Relaxed structures from a DFT study of these cases:
- Mo(C6H6)2 adsorbed on a full inhibitor layer of butanethiol (bound by BuSH → C4H9S* + ½ H2; 6.1 per nm²) on bare W(110)
- the reaction Mo(C6H6)2 → C12H11Mo* + H* (by C-H scission) at a full inhibitor layer of butanethiol (bound by BuSH → C4H9S* + ½ H2; 6.1 per nm²) on bare W(110)
- the reaction Mo(C6H6)2 → Mo(C6H6)* + C6H6* at a full inhibitor layer of butanethiol (bound by BuSH → C4H9S* + ½ H2; 6.1 per nm²) on bare W(110)
- the reaction [C4H9S]* + Mo(C6H6)2 → [C4H9S]Mo(C6H6)* + C6H6 at a full inhibitor layer of butanethiol (bound by BuSH → C4H9S* + ½ H2; 6.1 per nm²) on bare W(110)
- Mo(C6H6)2 adsorbed on a full inhibitor layer of butanethiol (bound by BuSH → C4H9S* + ½ H2; 6.1 per nm²), less one molecule per cell, on bare W(110)
- the reaction Mo(C6H6)2 → C12H11Mo* + H* (by C-H scission) at a full inhibitor layer of butanethiol (bound by BuSH → C4H9S* + ½ H2; 6.1 per nm²), less one molecule per cell, on bare W(110)
- the reaction [C4H9S]* + Mo(C6H6)2 → [C4H9S]Mo(C6H6)* + C6H6 at a full inhibitor layer of butanethiol (bound by BuSH → C4H9S* + ½ H2; 6.1 per nm²), less one molecule per cell, on bare W(110)
- the reaction Mo(C6H6)2 → Mo(C6H6)* + C6H6* at a full inhibitor layer of butanethiol (bound by BuSH → C4H9S* + ½ H2; 6.1 per nm²), less one molecule per cell, on bare W(110)

They can include metastable forms and reference structures, such as a clean host or a free molecule. Learned potentials proposed many of the starting structures, and made any amorphous part.

A slab (C44H84MoS8W84), relaxed in r2SCAN+rVV10 with the first 42 atoms held:
221
Lattice="12.9382 0 0 -5.9863 11.47 0 0 0 32.5" pbc="T T F"
W 3.862 0.273 6
W 11.586 0.819 6
W 6.373 1.365 6
W 1.159 1.912 6
W 8.883 2.458 6
W 3.669 3.004 6
W -1.545 3.55 6
W 6.179 4.096 6
W 0.965 4.643 6
W 8.69 5.189 6
W 3.476 5.735 6
W -1.738 6.281 6
W 5.986 6.827 6
W 0.772 7.374 6
W 8.497 7.92 6
W 3.283 8.466 6
W -1.931 9.012 6
W 5.793 9.558 6
W 0.579 10.104 6
W -4.635 10.651 6
W 3.09 11.197 6
W 0 0 8.235
W 7.724 0.546 8.235
W 2.51 1.092 8.235
W 10.235 1.639 8.235
W 5.021 2.185 8.235
W -0.193 2.731 8.235
W 7.531 3.277 8.235
W 2.317 3.823 8.235
W 10.042 4.37 8.235
W 4.828 4.916 8.235
W -0.386 5.462 8.235
W 7.338 6.008 8.235
W 2.124 6.554 8.235
W -3.09 7.101 8.235
W 4.635 7.647 8.235
W -0.579 8.193 8.235
W 7.145 8.739 8.235
W 1.931 9.285 8.235
W -3.283 9.832 8.235
W 4.441 10.378 8.235
W -0.772 10.924 8.235
W 3.857 0.275 10.455
W 11.583 0.814 10.485
W 6.376 1.357 10.459
W 1.169 1.913 10.488
W 8.882 2.465 10.464
W 3.682 3.003 10.458
W -1.548 3.56 10.488
W 6.171 4.102 10.46
W 0.957 4.629 10.481
W 8.694 5.185 10.455
W 3.466 5.728 10.496
W -1.745 6.292 10.458
W 5.982 6.825 10.465
W 0.771 7.361 10.496
W 8.487 7.919 10.459
W 3.278 8.459 10.451
W -1.922 9.007 10.46
W 5.801 9.566 10.486
W 0.579 10.1 10.465
W -4.628 10.653 10.464
W 3.093 11.207 10.486
W 7.71 0.553 12.619
W 2.513 1.082 12.624
W 5.018 2.17 12.645
W -0.226 2.677 12.599
W 7.513 3.271 12.644
W 10.031 4.367 12.624
W 4.826 4.929 12.649
W 7.338 5.994 12.647
W 2.164 6.62 12.613
W -3.101 7.091 12.645
W -0.566 8.197 12.649
W 7.158 8.729 12.618
W -3.28 9.811 12.643
W 4.413 10.33 12.617
W -0.785 10.917 12.647
W 4.633 7.627 12.687
W 1.914 9.275 12.686
W 10.208 1.632 12.766
W 2.339 3.805 12.77
W -0.412 5.472 12.769
W 6.959 11.443 12.767
S 0.575 3.998 14.405
S 11.175 0.143 14.497
S 4.126 3.458 14.527
S -1.548 6.896 14.527
S 6.374 7.262 14.488
S 0.783 10.652 14.488
S -4.112 11.11 14.548
S 9.049 3.138 14.551
H 6.597 1.238 15.722
H 8.273 8.071 15.723
H 3.812 0.409 15.764
H 5.894 4.507 15.794
H 8.816 5.212 15.764
H -1.451 8.948 15.794
H 4.592 8.969 15.777
H 3.112 9.863 15.778
C 7.14 0.314 15.946
H 8.21 0.531 15.923
C 7.202 8.123 15.943
H 6.897 9.172 15.914
C 2.743 0.476 15.988
H 2.455 1.531 15.97
C 9.375 4.299 15.992
C 4.826 4.389 16.001
H 10.442 4.537 15.979
H 4.354 5.375 15.987
C -1.054 7.949 16.002
H 0.038 7.995 15.991
C 0.566 3.995 16.25
C 4.056 9.754 16.321
C 4.836 11.045 16.25
H -1.187 2.766 16.441
H 0.312 1.872 16.466
H 1.618 4.022 16.546
H 0.094 4.938 16.537
H 10.291 0.414 16.71
H 5.822 10.967 16.719
C -0.16 2.794 16.822
H 4.998 2.623 17.207
H 7.871 3.42 17.246
H 7.182 6.407 17.227
H 3.539 7.206 17.226
H -2.697 7.265 17.201
C 6.825 7.443 17.242
H -0.366 10.972 17.224
C 0.719 11.134 17.243
C 4.559 3.626 17.282
C 8.946 3.639 17.287
C -1.607 7.356 17.282
H 5.734 7.382 17.32
H 2.036 8.108 17.251
H 1.169 10.139 17.322
H -3.31 10.213 17.251
C -3.63 11.262 17.284
H 9.444 2.666 17.382
H 3.48 3.472 17.404
H -1.23 6.335 17.411
H -4.724 11.235 17.369
C 3.782 9.297 17.749
C 2.997 7.991 17.761
C -0.156 2.846 18.347
H 4.727 9.171 18.29
H 3.229 10.072 18.291
H 4.031 0.516 18.427
H 6.604 1.469 18.414
H 6.186 4.466 18.412
H 8.759 5.457 18.426
H 8.471 8.193 18.412
H -1.649 9.192 18.403
H 7.055 9.214 18.442
C 2.94 0.48 18.515
C 7.085 0.486 18.471
H 8.164 0.684 18.451
H 2.612 1.525 18.525
C 5.103 4.338 18.517
C 9.261 4.487 18.516
H 10.332 4.713 18.528
C -1.247 8.179 18.516
C 7.377 8.165 18.468
H 4.689 5.352 18.559
H -0.159 8.299 18.564
H -0.377 0.72 18.71
H 11.038 1.602 18.684
H 0.881 2.905 18.697
H -0.631 3.78 18.668
H 2.808 7.647 18.778
C -0.855 1.66 18.997
H 5.193 2.578 19.79
C 4.791 3.595 19.81
H 7.795 3.59 19.847
C 8.865 3.816 19.825
H 7.255 6.483 19.839
H -2.843 7.413 19.777
C 6.932 7.526 19.778
C -1.76 7.557 19.809
H -3.111 10.234 19.847
H -0.345 11.068 19.832
C -3.441 11.276 19.823
C 0.73 11.265 19.778
H 5.841 7.535 19.866
H 1.242 10.302 19.869
H 9.401 2.873 19.961
H 3.712 3.52 19.973
H -1.302 6.579 19.987
H -4.526 11.278 19.954
H -0.834 1.727 20.087
H 3.162 5.892 20.294
H 1.05 7.234 20.256
H 6.991 0.401 20.645
H 7.34 8.055 20.642
H 2.985 0.316 20.683
H 5.22 4.105 20.676
H 9.089 4.452 20.685
H -1.533 8.186 20.672
H 1.314 2.909 20.943
H -0.808 4.238 20.857
C 2.786 6.337 21.207
C 1.588 7.096 21.186
C 0.914 3.355 21.847
C -0.286 4.108 21.797
H 4.387 5.549 22.447
C 3.48 6.141 22.428
C 1.086 7.661 22.385
H 0.165 8.23 22.371
Mo 1.339 5.421 22.706
H -1.708 5.294 22.933
C -0.801 4.701 22.977
H 2.528 2.634 23.109
C 1.6 3.193 23.077
C 2.975 6.704 23.626
C 1.778 7.463 23.605
C -0.117 4.537 24.208
C 1.083 3.783 24.258
H 1.382 7.876 24.526
H 3.494 6.537 24.563
H -0.501 5.003 25.108
H 1.615 3.674 25.195

A slab (C32H72S8W84), relaxed in r2SCAN+rVV10 with the first 42 atoms held:
196
Lattice="12.9382 0 0 -5.9863 11.47 0 0 0 27.5" pbc="T T F"
W 3.862 0.273 6
W 11.586 0.819 6
W 6.373 1.365 6
W 1.159 1.912 6
W 8.883 2.458 6
W 3.669 3.004 6
W -1.545 3.55 6
W 6.179 4.096 6
W 0.965 4.643 6
W 8.69 5.189 6
W 3.476 5.735 6
W -1.738 6.281 6
W 5.986 6.827 6
W 0.772 7.374 6
W 8.497 7.92 6
W 3.283 8.466 6
W -1.931 9.012 6
W 5.793 9.558 6
W 0.579 10.104 6
W -4.635 10.651 6
W 3.09 11.197 6
W 0 0 8.235
W 7.724 0.546 8.235
W 2.51 1.092 8.235
W 10.235 1.639 8.235
W 5.021 2.185 8.235
W -0.193 2.731 8.235
W 7.531 3.277 8.235
W 2.317 3.823 8.235
W 10.042 4.37 8.235
W 4.828 4.916 8.235
W -0.386 5.462 8.235
W 7.338 6.008 8.235
W 2.124 6.554 8.235
W -3.09 7.101 8.235
W 4.635 7.647 8.235
W -0.579 8.193 8.235
W 7.145 8.739 8.235
W 1.931 9.285 8.235
W -3.283 9.832 8.235
W 4.441 10.378 8.235
W -0.772 10.924 8.235
W 3.111 11.197 10.446
W 3.881 0.276 10.479
W 11.584 0.83 10.478
W 6.379 1.37 10.473
W 1.157 1.893 10.471
W 8.873 2.473 10.463
W 3.659 3.008 10.455
W -1.536 3.56 10.484
W 6.161 4.089 10.483
W 0.946 4.63 10.468
W 8.694 5.197 10.502
W 3.469 5.732 10.46
W -1.735 6.277 10.48
W 5.982 6.834 10.461
W 0.762 7.359 10.475
W 8.493 7.921 10.46
W 3.282 8.468 10.46
W -1.935 8.989 10.486
W 5.784 9.597 10.458
W 0.59 10.101 10.464
W -4.621 10.647 10.462
W 7.763 0.514 12.606
W 2.516 1.104 12.618
W 10.248 1.644 12.635
W 2.34 3.802 12.624
W 2.149 6.57 12.589
W 4.618 7.621 12.621
W 7.098 8.741 12.59
W 1.925 9.26 12.621
W -0.171 2.75 12.682
W 7.578 3.289 12.714
W 10.034 4.352 12.688
W 4.847 4.949 12.66
W 7.268 5.962 12.675
W -0.543 8.207 12.67
W -3.273 9.864 12.66
W 4.405 10.294 12.661
W -0.799 10.844 12.664
W 0.019 0.01 12.775
W 5.039 2.182 12.753
W -0.358 5.43 12.767
W -3.092 7.116 12.775
S 11.17 0.272 14.406
S 6.184 0.77 14.381
S 8.03 7.519 14.376
S 3.918 3.589 14.489
S -4.2 11.197 14.535
S -1.442 7.017 14.589
S 8.908 3.453 14.743
S 0.223 4.009 14.75
H 7.595 5.236 15.723
H 3.413 0.963 15.812
H 4.088 5.566 15.834
H 1.804 1.7 15.927
H -0.438 8.816 15.88
H -2.206 8.882 15.895
C 2.355 0.758 15.996
H 11.306 2.967 15.963
C 4.411 4.538 16.021
C -1.343 8.224 16.024
C 6.371 1.271 16.147
C -1.014 3.848 16.133
H 5.504 4.513 16.05
H -1.652 4.731 16.07
C 8.488 4.706 16.054
H 9.322 5.412 16.072
C 11.622 0.176 16.191
H 7.394 1.65 16.177
C 8.052 7.948 16.171
H 5.959 8.434 16.223
H -4.512 8.976 16.174
H 12.364 0.967 16.326
H 5.684 2.109 16.274
H 6.136 10.678 16.283
H 8.78 7.3 16.661
H 6.327 6.826 16.807
C 6.685 7.861 16.815
H 9.943 1.265 16.967
H 0.818 10.815 17.006
H 3.761 10.986 17.017
H 2.687 3.912 17.128
H -0.872 11.288 17.125
C 6.14 0.198 17.188
C 10.473 0.325 17.163
C 2.122 0.019 17.299
C 3.775 3.938 17.257
H -2.08 6.649 17.289
C -1.351 7.466 17.338
H -3.303 10.548 17.288
H 4.095 2.898 17.372
H 7.386 3.443 17.401
C 8.298 4.049 17.409
H -4.922 11.216 17.377
H 0.339 2.897 17.513
C -0.276 3.806 17.458
H 0.428 4.647 17.508
H -0.375 6.989 17.488
H 9.126 3.357 17.598
C 6.751 8.395 18.246
H 7.034 9.452 18.213
H 3.723 5.735 18.422
H 7.328 5.688 18.403
H 4.603 8.635 18.443
H -2.722 8.699 18.43
C 2.51 0.819 18.538
H 3.587 1.012 18.525
H 2.029 1.802 18.503
C 4.133 4.724 18.513
H 9.072 5.72 18.532
C -1.683 8.363 18.526
H -1.066 9.263 18.476
C 11.017 0.305 18.593
C 6.417 0.8 18.568
H 7.452 1.153 18.584
H 11.009 3.039 18.599
H -1.802 4.781 18.609
H 5.223 4.839 18.562
C 8.204 5.051 18.556
H 11.789 1.077 18.688
H 5.796 1.696 18.696
C -1.211 3.861 18.661
H 7.56 7.891 18.786
H 5.538 10.824 18.765
C 5.444 8.221 19.007
H 5.236 7.165 19.18
H 9.449 1.468 19.541
H 0.765 10.396 19.613
H 3.207 11.194 19.609
C 9.954 0.506 19.662
C 0.195 11.321 19.733
C 2.128 0.105 19.827
H 2.548 3.937 19.766
C 3.632 4.07 19.793
H -0.859 11.05 19.82
H 4.08 3.083 19.934
C 8.113 4.376 19.918
C -1.485 7.677 19.871
H -3.395 10.587 19.884
H -4.941 11.433 19.887
H 7.258 3.695 19.961
C -0.476 3.798 19.992
H -2.113 6.787 19.959
H -0.446 7.36 19.997
H 5.477 8.717 19.979
H 0.114 2.88 20.073
H 9.013 3.79 20.123
H 0.211 4.642 20.098
H 6.486 0.309 20.677
H 10.389 0.484 20.663
H 2.44 0.673 20.707
H 3.873 4.674 20.671
H 8 5.106 20.722
H -1.733 8.342 20.701
H -1.167 3.826 20.837

A slab (C44H84MoS8W84), relaxed in r2SCAN+rVV10 with the first 42 atoms held:
221
Lattice="12.9382 0 0 -5.9863 11.47 0 0 0 32.5" pbc="T T F"
W 3.862 0.273 6
W 11.586 0.819 6
W 6.373 1.365 6
W 1.159 1.912 6
W 8.883 2.458 6
W 3.669 3.004 6
W -1.545 3.55 6
W 6.179 4.096 6
W 0.965 4.643 6
W 8.69 5.189 6
W 3.476 5.735 6
W -1.738 6.281 6
W 5.986 6.827 6
W 0.772 7.374 6
W 8.497 7.92 6
W 3.283 8.466 6
W -1.931 9.012 6
W 5.793 9.558 6
W 0.579 10.104 6
W -4.635 10.651 6
W 3.09 11.197 6
W 0 0 8.235
W 7.724 0.546 8.235
W 2.51 1.092 8.235
W 10.235 1.639 8.235
W 5.021 2.185 8.235
W -0.193 2.731 8.235
W 7.531 3.277 8.235
W 2.317 3.823 8.235
W 10.042 4.37 8.235
W 4.828 4.916 8.235
W -0.386 5.462 8.235
W 7.338 6.008 8.235
W 2.124 6.554 8.235
W -3.09 7.101 8.235
W 4.635 7.647 8.235
W -0.579 8.193 8.235
W 7.145 8.739 8.235
W 1.931 9.285 8.235
W -3.283 9.832 8.235
W 4.441 10.378 8.235
W -0.772 10.924 8.235
W 8.854 2.477 10.437
W -4.616 10.635 10.44
W 3.099 11.188 10.445
W 3.882 0.285 10.477
W 11.586 0.816 10.467
W 6.372 1.373 10.471
W 1.152 1.902 10.487
W 3.669 3.007 10.451
W -1.539 3.547 10.469
W 6.161 4.088 10.489
W 0.968 4.632 10.489
W 8.693 5.209 10.497
W 3.481 5.74 10.469
W -1.749 6.287 10.451
W 5.989 6.832 10.464
W 0.779 7.37 10.471
W 8.506 7.918 10.472
W 3.276 8.472 10.484
W -1.926 8.987 10.481
W 5.783 9.572 10.466
W 0.583 10.102 10.462
W 7.721 0.557 12.585
W 2.534 1.109 12.621
W 10.164 1.655 12.56
W 2.283 3.787 12.642
W 4.835 4.921 12.646
W -0.417 5.368 12.616
W 7.192 8.717 12.591
W -3.25 9.875 12.646
W -0.801 10.866 12.648
W -0.255 2.661 12.741
W 7.587 3.315 12.705
W 10.046 4.402 12.671
W 7.276 5.953 12.655
W 2.151 6.604 12.719
W 4.681 7.654 12.713
W -0.591 8.233 12.659
W 1.95 9.313 12.702
W 4.446 10.383 12.717
W -5.902 11.405 12.703
W 5.015 2.205 12.787
W -3.078 7.113 12.865
H 0.438 6.784 13.45
S 11.571 0.944 14.337
S 6.188 0.75 14.398
S 0.605 4.159 14.457
S 8.006 7.483 14.469
S -4.114 11.163 14.556
S 9.059 3.42 14.711
S 4.313 3.666 14.679
C 2.143 7.514 14.745
C 4.556 9.207 14.75
C 3.522 6.96 14.785
S -1.474 7.326 14.773
C 3.245 9.843 14.765
C 4.696 7.778 14.898
C 2.068 8.985 14.966
H 3.607 5.913 15.065
H 1.091 9.459 15.055
H 5.399 9.775 15.123
H 3.178 10.84 15.19
H 5.575 7.37 15.37
H 3.698 0.71 15.742
H 2.264 1.736 15.835
H 5.653 5.322 15.841
H 6.428 3.747 15.898
H 7.178 9.191 15.902
H -2.33 9.318 15.933
C 2.629 0.713 15.954
C 5.479 4.262 16.03
H 9.779 5.328 16.02
C 11.842 1.256 16.141
C 7.84 8.357 16.144
C 6.304 1.218 16.178
H 7.218 1.819 16.2
H 11.678 2.328 16.243
H -0.965 4.458 16.213
C 0.127 4.546 16.21
C 8.995 4.584 16.176
H 8.029 5.089 16.177
C -1.635 8.515 16.187
H -0.039 1.035 16.272
H 5.448 1.863 16.342
H 0.361 5.62 16.294
H -4.109 8.771 16.311
H -0.637 8.949 16.288
Mo 2.293 7.544 16.768
H 1.106 10.847 16.942
H 5.057 10.871 16.908
H 9.929 0.763 16.984
C 10.979 0.473 17.11
C 6.35 0.125 17.219
H 0.732 2.693 17.152
H 6.347 7.196 17.187
C 2.307 0.109 17.307
H 10.144 3.184 17.326
C 0.784 3.768 17.33
H -2.964 7.234 17.296
H -3.287 10.562 17.339
H -0.603 11.082 17.27
H 1.223 0.01 17.432
C 9.22 3.762 17.435
H 1.846 4.026 17.379
C 4.84 4.029 17.387
C 7.348 7.603 17.358
C -1.989 7.709 17.431
H 4.466 3.003 17.462
H 8.423 3.016 17.526
H 3.948 4.659 17.467
H -1.271 6.884 17.508
H 7.997 6.754 17.573
H 4.82 8.772 17.612
H 2.847 10.281 17.639
C 3.875 8.414 17.994
C 2.747 9.273 18.015
H 4.57 6.388 18.31
H 0.605 9.404 18.328
H 6.708 9.419 18.342
H 3.968 0.953 18.383
H 2.532 1.946 18.401
H 6.666 3.652 18.438
C 3.724 7.049 18.374
C 1.467 8.77 18.385
C 11.445 0.766 18.538
C 2.878 0.912 18.474
H 7.714 1.16 18.517
C 5.79 4.295 18.55
H 6.177 5.317 18.49
H 12.49 0.451 18.631
C 6.678 0.806 18.558
H 6.066 1.71 18.612
H -0.971 3.823 18.555
C 0.085 4.096 18.649
C 7.33 8.544 18.569
H 11.449 1.849 18.682
C 9.298 4.583 18.717
H 10.167 5.244 18.663
C -1.986 8.499 18.735
H -4.6 8.935 18.718
H -2.688 9.33 18.656
H 0.09 5.178 18.789
H 8.424 5.235 18.786
C 2.46 6.554 18.794
C 1.321 7.41 18.766
H -1.011 8.959 18.888
H 2.343 5.505 19.024
H 0.344 7.042 19.039
C 10.622 0.112 19.638
H 9.574 0.414 19.583
H 4.665 10.493 19.573
C 2.506 0.343 19.839
H 0.582 2.33 19.807
H 5.787 7.629 19.802
C 6.457 0.027 19.85
H 1.425 0.217 19.936
C 0.676 3.415 19.874
C 5.152 4.063 19.913
H -3.332 7.232 19.876
C 6.843 7.893 19.858
H -0.53 11.057 19.881
H 4.747 3.049 19.988
H 10.25 3.083 19.978
H 1.74 3.642 19.99
C 9.37 3.73 19.976
C -2.335 7.665 19.961
H 1.195 10.697 19.989
H -3.024 10.836 20.007
H 8.491 3.083 20.06
H 4.33 4.761 20.089
H -1.631 6.839 20.095
H 7.404 6.98 20.078
H 10.998 0.403 20.621
H 2.835 1.003 20.645
H 6.54 0.704 20.704
H 5.876 4.195 20.72
H 6.972 8.57 20.705
H 0.168 3.738 20.785
H 9.414 4.35 20.874
H -2.308 8.27 20.87

A slab (C44H84MoS8W84), relaxed in r2SCAN+rVV10 with the first 42 atoms held:
221
Lattice="12.9382 0 0 -5.9863 11.47 0 0 0 32.5" pbc="T T F"
W 3.862 0.273 6
W 11.586 0.819 6
W 6.373 1.365 6
W 1.159 1.912 6
W 8.883 2.458 6
W 3.669 3.004 6
W -1.545 3.55 6
W 6.179 4.096 6
W 0.965 4.643 6
W 8.69 5.189 6
W 3.476 5.735 6
W -1.738 6.281 6
W 5.986 6.827 6
W 0.772 7.374 6
W 8.497 7.92 6
W 3.283 8.466 6
W -1.931 9.012 6
W 5.793 9.558 6
W 0.579 10.104 6
W -4.635 10.651 6
W 3.09 11.197 6
W 0 0 8.235
W 7.724 0.546 8.235
W 2.51 1.092 8.235
W 10.235 1.639 8.235
W 5.021 2.185 8.235
W -0.193 2.731 8.235
W 7.531 3.277 8.235
W 2.317 3.823 8.235
W 10.042 4.37 8.235
W 4.828 4.916 8.235
W -0.386 5.462 8.235
W 7.338 6.008 8.235
W 2.124 6.554 8.235
W -3.09 7.101 8.235
W 4.635 7.647 8.235
W -0.579 8.193 8.235
W 7.145 8.739 8.235
W 1.931 9.285 8.235
W -3.283 9.832 8.235
W 4.441 10.378 8.235
W -0.772 10.924 8.235
W 8.857 2.469 10.438
W 5.775 9.56 10.441
W -4.607 10.64 10.437
W 3.872 0.282 10.493
W 11.584 0.82 10.474
W 6.365 1.368 10.465
W 1.151 1.921 10.485
W 3.66 3.002 10.476
W -1.561 3.538 10.472
W 6.153 4.086 10.48
W 0.962 4.631 10.498
W 8.686 5.209 10.478
W 3.477 5.731 10.468
W -1.728 6.266 10.464
W 5.98 6.828 10.454
W 0.784 7.378 10.472
W 8.508 7.921 10.451
W 3.272 8.476 10.481
W -1.925 8.986 10.484
W 0.588 10.111 10.467
W 3.111 11.196 10.471
W 7.702 0.565 12.589
W 7.553 3.32 12.644
W 10.036 4.375 12.638
W -0.457 5.431 12.637
W 7.295 5.96 12.636
W -0.561 8.227 12.619
W 7.177 8.736 12.552
W -5.929 11.403 12.565
W 2.538 1.087 12.662
W 10.146 1.69 12.698
W -0.206 2.698 12.742
W 2.265 3.781 12.71
W 4.852 4.908 12.651
W 2.11 6.586 12.716
W 4.668 7.634 12.688
W 1.952 9.29 12.717
W -3.264 9.873 12.705
W -0.78 10.848 12.668
W 5.018 2.197 12.817
W -3.101 7.112 12.776
W 4.431 10.396 12.752
H 1.34 5.219 13.679
S 11.523 0.63 14.331
S 8.055 7.536 14.42
S 6.239 0.694 14.465
S -1.382 6.883 14.49
S 9.062 3.182 14.571
S 4.446 3.669 14.709
C 3.41 6.886 14.734
C 2.075 7.555 14.704
C 4.637 9.035 14.742
S -3.84 11.177 14.679
S 1.157 2.889 14.77
C 3.377 9.77 14.775
C 4.661 7.601 14.854
H 3.427 5.836 15.025
C 2.134 9.005 14.989
H 5.525 9.53 15.115
H 1.192 9.552 15.051
H 5.502 7.106 15.317
H 3.4 10.737 15.264
H -1.808 8.85 15.735
H 3.637 1.129 15.939
H -0.332 4.413 15.919
H 8.816 5.176 15.878
H 6.436 3.193 16.019
H 10.491 4.597 15.953
H 6.111 4.93 15.966
H 1.332 5.006 16.018
C -1.254 7.948 16.009
H 7.499 9.213 15.998
C 3.258 0.12 16.118
C 11.176 1.038 16.117
H 10.091 1.156 16.122
H 7.728 1.501 16.116
C 5.653 3.946 16.102
C 0.701 4.109 16.102
C 9.444 4.3 16.054
H -0.192 8.204 16.125
C 8.053 8.282 16.142
H -1.894 10.89 16.107
H 1.735 11.206 16.052
C 7.089 0.615 16.151
H 11.629 2.025 16.242
H -3.847 8.549 16.332
Mo 2.295 7.525 16.738
H 6.459 7.12 17.021
H 5.191 10.551 16.991
H -2.763 6.835 17.062
H 6.727 11.39 17.131
C 11.631 0.057 17.173
H 1.608 0.752 17.3
C -1.776 7.265 17.253
C 7.473 7.45 17.265
C 2.433 0.042 17.391
C 6.275 0.539 17.419
H 5.509 1.314 17.434
H 0.556 2.39 17.383
H 4.351 2.868 17.419
H 8.134 3.224 17.355
C 9.157 3.605 17.372
C 4.853 3.84 17.389
H 4.038 4.57 17.352
H 8.065 6.545 17.405
H 4.939 8.581 17.439
H 9.811 2.736 17.471
C 0.869 3.436 17.458
H -1.117 6.428 17.5
H -4.015 10.522 17.469
H -0.238 11.051 17.453
H 3.066 10.206 17.561
H 1.932 3.41 17.725
C 3.995 8.283 17.868
C 2.926 9.212 17.964
H 4.588 6.225 18.134
H -2.58 9.02 18.189
H -1.007 3.949 18.333
C 3.784 6.931 18.257
C -1.853 8.237 18.427
C 1.643 8.798 18.427
H 6.845 9.17 18.381
C 11.199 0.578 18.547
H 10.119 0.765 18.524
H 10.268 5.046 18.527
H 0.211 5.187 18.505
H -0.897 8.754 18.524
H 0.831 9.506 18.468
H 3.592 1.357 18.633
H 7.693 1.642 18.6
C 5.694 4.023 18.648
C 0.053 4.109 18.554
C 9.336 4.485 18.609
H 6.262 4.957 18.578
H 8.539 5.229 18.643
C 7.451 8.277 18.553
H 1.971 11.397 18.628
C 3.199 0.337 18.674
C 7.173 0.683 18.652
H 11.667 1.555 18.709
H 6.441 3.227 18.686
H -4.477 8.642 18.75
H -1.919 11.15 18.744
C 2.521 6.513 18.751
C 1.437 7.438 18.797
H 2.347 5.468 18.965
H 0.464 7.118 19.137
H 5.007 10.169 19.613
H -3.186 7.095 19.711
H 5.892 7.254 19.676
C 5.525 11.124 19.716
C 6.936 7.548 19.787
C -2.211 7.582 19.754
H 6.595 10.924 19.791
C 2.349 0.173 19.923
H 1.475 0.825 19.891
H 10.127 2.952 19.931
C 9.332 3.702 19.916
C 4.884 4.013 19.94
C 6.435 0.574 19.979
H 4.225 3.141 19.985
C 0.364 3.609 19.958
H 4.26 4.903 20.03
H 7.518 6.647 19.997
H -1.481 6.815 20.029
H -3.994 10.614 20.023
H 5.643 1.32 20.062
H 0.126 2.548 20.068
H 8.383 3.183 20.07
H -0.01 11.059 20.099
H 1.425 3.729 20.196
H -2.24 8.317 20.562
H 11.192 0.106 20.658
H -0.211 4.153 20.711
H 7.003 8.193 20.666
H 2.914 0.418 20.826
H 7.122 0.718 20.815
H 5.538 3.979 20.815
H 9.486 4.368 20.769
